DFT results

At the MACE-MPA-0 (machine-learned potential) level, a neutral Ge vacancy (site 7 of 13) in Sn3Ge13 (Cm) (48-atom cell, Sn-rich) (remark: doubtful: a label or description may not fit the structure that was computed) shows a formation energy of 1.70 eV.
According to HSE, neutral antisite Ru on the Ni sublattice in RuNi<sub>4</sub>Al<sub>5</sub> (P4/m) (30-atom simulation cell, with respect to the elemental phases) (remark: doubtful: it includes the strain energy of another functional's geometry) has a formation energy of -0.48 eV.
According to r²SCAN+SOC, neutral antisite Ta on the Nb sublattice (site 4 of 5) in TaNb<sub>5</sub>As<sub>2</sub>P<sub>4</sub> (Cm) (36-atom simulation cell, with respect to the elemental phases) (remark: doubtful: it includes the strain energy of another functional's geometry) has a formation energy of 0.23 eV.
At the r²SCAN+D4 level, a neutral Ga vacancy (site 3 of 3) in Ga2AlN3 (P-4m2) (48-atom cell, from the pure elements) (remark: doubtful: it includes the strain energy of another functional's geometry) shows a formation energy of 7.53 eV.
According to SevenNet-l3i5 (machine-learned potential), a neutral Ca vacancy in CaMg4Ag2 (P42/mnm) (28-atom cell, from the pure elements) has a formation energy of 1.90 eV.
At the r²SCAN level, a neutral Ir vacancy (4-fold site) in Ca2Ir3PdGe4 (P-4m2) (30-atom cell, from the pure elements) shows a formation energy of 1.30 eV.
According to GGA-PBEsol, a neutral C interstitial in Fe6GeSi (P4/mmm) (32-atom cell, from the pure elements) has a formation energy of 0.25 eV.
According to r²SCAN, a neutral Zn monovacancy (site 1 of 3) in FeIr<sub>3</sub>Zn<sub>2</sub> (Cmmm) (36-atom simulation cell, with respect to the elemental phases) has a formation energy of 2.75 eV.